With r2SCAN on r2SCAN+rVV10 geometries, we obtain for a C atom (in C8H18HfO2; bonded to 3 H and C; one of 6 alike) of the adsorbed product of the step O-H* + O-Hf(OtBu)3* → (O)2Hf(OtBu)2* + tBuOH (earlier: Hf(OtBu)4 binds at O-H and loses OtBu as tBuOH) on hydroxylated monoclinic HfO2 (-111) facet with 2.3 terminal OH and 2.3 μ-OH groups per nm² (0.76 nm⁻² coverage) (remark: the product may have lower forms) a Bader charge of C (ground state) of -0.05 e, a Bader charge of C (with the core hole, counting its charge) of -1.11 e, an adsorbate's gain of Bader electrons with the core hole (which overstates the charge transfer) of 0.14 and a range of the initial-state C 1s shifts over the like atoms (highest less lowest) of 0.26 eV.

Calculations on a C atom (bonded to H and 2 O, and to Ta of the surface) of intact adsorbed HCOOH on bare Ta(110) (coverage 0.81 per nm²) with r2SCAN on r2SCAN+rVV10 geometries yield a Bader charge of C (ground state) of 0.51 e, a Bader charge of C (with the core hole, counting its charge) of -0.23 e and an adsorbate's gain of Bader electrons with the core hole (which overstates the charge transfer) of 0.71.

With r2SCAN on r2SCAN+rVV10 geometries, we obtain for a C atom (in C6H16NSi; bonded to H, N and 2 C; one of 2 alike) of reacted SiH3(NiPr2) (split into C6H16FNSi (with F from the slab, with no bond to the surface) and H (on Si)) on Si(100)-(2×1):F with F–Si–Si–F dimers (0.85 nm⁻² coverage) (remark: other products may be lower) a Bader charge of C (ground state) of 0.42 e, a Bader charge of C (with the core hole, counting its charge) of -0.70 e and an adsorbate's gain of Bader electrons with the core hole (which overstates the charge transfer) of 0.07.

With r2SCAN on r2SCAN+rVV10 geometries, we obtain for a C atom (bonded to 3 H and O) of intact adsorbed MeOH on fluorinated ZnO(10-10) surface of wurtzite, 11.9 F per nm² (0.75 nm⁻² coverage) (remark: the surface is metastable, as it has a lower form) a Bader charge of C (ground state) of 0.40 e, a Bader charge of C (with the core hole, counting its charge) of -0.60 e and an adsorbate's gain of Bader electrons with the core hole (which overstates the charge transfer) of 0.14.

With r2SCAN on r2SCAN+rVV10 geometries, we obtain for a C atom (in CH3; bonded to 3 H, and to Si of the surface; one of 2 alike) of reacted AlMe2(OiPr) (split into Al (on N), 2 × CH3 (on Si) and C3H7O (on Si)) on bare β-Si3N4(0001) (coverage 0.67 per nm²) (remark: the surface is metastable, as it has a lower form; other products may be lower) a Bader charge of C (ground state) of -0.72 e, a Bader charge of C (with the core hole, counting its charge) of -1.40 e and an adsorbate's gain of Bader electrons with the core hole (which overstates the charge transfer) of 0.25.

With r2SCAN on r2SCAN+rVV10 geometries, we obtain for a C atom (in C10H9Ru; bonded to 2 C and Ru, and to Pt of the surface) of the adsorbed product of the step RuCp2 → C10H9Ru* + H* (RuCp2 dissociates at a C-H bond of a ring) on (2×2)-O_fcc/Pt(111) at θ_O = 0.25 (0.94 nm⁻² coverage) (remark: the program warned about the relaxation's electronic state; the product may have lower forms) a Bader charge of C (ground state) of -0.11 e, a Bader charge of C (with the core hole, counting its charge) of -1.01 e and an adsorbate's gain of Bader electrons with the core hole (which overstates the charge transfer) of 0.98.

With r2SCAN on r2SCAN+rVV10 geometries, we obtain for a C atom (bonded to 2 H, C and Al; C-C 1.54 Å, C-Al 1.98 Å) of intact adsorbed AlEt3 on bare monoclinic ZrO2(-111) (coverage 0.75 per nm²) a Bader charge of C (ground state) of -0.60 e, a Bader charge of C (with the core hole, counting its charge) of -1.28 e and an adsorbate's gain of Bader electrons with the core hole (which overstates the charge transfer) of 0.11.

Calculations on a C atom (in C6H15O6Si; bonded to 2 H, O and C; one of 2 alike) of the adsorbed product of the step O-Si(OEt)3* + O3 → O-Si(OEt)2(OCHMe-OOOH)* (earlier: Si(OEt)4 binds at O-H and loses OEt as EtOH) on α-cristobalite SiO2(101) with 4.9 Q³ silanols/nm² (0.61 nm⁻² coverage) with r2SCAN on r2SCAN+rVV10 geometries (remark: the product may have lower forms) yield a Bader charge of C (ground state) of 0.50 e, a Bader charge of C (with the core hole, counting its charge) of -0.58 e, an adsorbate's gain of Bader electrons with the core hole (which overstates the charge transfer) of 0.08 and a range of the initial-state C 1s shifts over the like atoms (highest less lowest) of 0.20 eV.

Calculations on a C atom (in CH3; bonded to 3 H, and to 3 Mo of the surface) of reacted SiMe3F (split into C2H6FSi (on Mo) and CH3 (on Mo)) on pristine Mo(110) (0.89 nm⁻² coverage) with r2SCAN on r2SCAN+rVV10 geometries (remark: other products may be lower) yield a Bader charge of C (ground state) of -0.61 e, a Bader charge of C (with the core hole, counting its charge) of -1.29 e and an adsorbate's gain of Bader electrons with the core hole (which overstates the charge transfer) of 0.66.

Calculations on a C atom (in a molecule with no bond to the surface; bonded to 4 C) of intact adsorbed tBuCOOH on α-Al2O3 (0001) (hydroxylated, bridging OH: 15.3 nm⁻²) (0.73 nm⁻² coverage) with r2SCAN on r2SCAN+rVV10 geometries yield a Bader charge of C (ground state) of 0.10 e, a Bader charge of C (with the core hole, counting its charge) of -0.98 e and an adsorbate's gain of Bader electrons with the core hole (which overstates the charge transfer) of 0.07.

Calculations on a C atom (bonded to 3 H and N; one of 3 alike) of intact adsorbed AlH3(NMe3) on Ru(0001) with 1 ML of H in fcc sites (0.99 nm⁻² coverage) with r2SCAN on r2SCAN+rVV10 geometries (remark: the hole is probably overscreened in this small cell; a charge-transfer final state, so the main line may lie higher) yield a Bader charge of C (with the core hole, counting its charge) of -0.82 e and an adsorbate's gain of Bader electrons with the core hole (which overstates the charge transfer) of 0.64.

With r2SCAN on r2SCAN+rVV10 geometries, we obtain for a C atom (bonded to 3 H and C) of intact adsorbed EtOH on bare anatase TiO2(101) (coverage 0.86 per nm²) a Bader charge of C (ground state) of 0.08 e, a Bader charge of C (with the core hole, counting its charge) of -1.10 e and an adsorbate's gain of Bader electrons with the core hole (which overstates the charge transfer) of 0.08.

With r2SCAN meta-GGA, we obtain for a defect pair of a F interstitial defect and a C interstitial in 4H-SiC in P63mc (4H polytype, charge -3, atom: C with 1 C at 1.49 Å and 4 Si at 1.71 to 2.18 Å, part of the defect) a Bader charge of C (ground state) of -1.93 e.

With r2SCAN on r2SCAN+rVV10 geometries, we obtain for a C atom (bonded to 3 H and C) of intact adsorbed acetic acid on hydroxylated hexagonal La2O3(0001), with 10.0 OH per nm² (coverage 0.83 per nm²) (remark: one of several forms of this termination; the surface is metastable, as it has a lower form; at best metastable, as a reacted form is lower; a bond of the surface opens) a Bader charge of C (ground state) of -0.01 e.

Calculations on a C atom (in C9H17HfN2; bonded to 3 H and N; 2.5 Å above the adsorbate-free surface's top heavy atom; one of 2 alike) of reacted HfCp(NMe2)3 (split into C9H17HfN2 (on Al and N) and C2H6N (on Al)) on bare (10-10) face of AlN (0.59 nm⁻² coverage) with r2SCAN on r2SCAN+rVV10 geometries (remark: other products may be lower) yield a Bader charge of C (ground state) of 0.32 e, a Bader charge of C (with the core hole, counting its charge) of -0.81 e, an adsorbate's gain of Bader electrons with the core hole (which overstates the charge transfer) of 0.19 and a range of the initial-state C 1s shifts over the like atoms (highest less lowest) of 0.17 eV.

Calculations on a C atom (bonded to 3 H and C; one of 12 alike) of intact adsorbed Hf(OtBu)4 on pristine Cu(111) (0.67 nm⁻² coverage) with r2SCAN on r2SCAN+rVV10 geometries yield a Bader charge of C (ground state) of -0.02 e and a range of the initial-state C 1s shifts over the like atoms (highest less lowest) of 0.24 eV.

With r2SCAN on r2SCAN+rVV10 geometries, we obtain for a C atom (in C6H18N3Ti; bonded to 3 H and N; one of 6 alike) of the adsorbed product of the step Ti(NMe2)4 → Ti(NMe2)3* + NMe2* on unpassivated germanium (100) in the p(2×2) tilted-dimer structure (0.78 nm⁻² coverage) (remark: the product may have lower forms) a Bader charge of C (ground state) of 0.26 e, a Bader charge of C (with the core hole, counting its charge) of -0.78 e, an adsorbate's gain of Bader electrons with the core hole (which overstates the charge transfer) of 0.21 and a range of the initial-state C 1s shifts over the like atoms (highest less lowest) of 0.46 eV.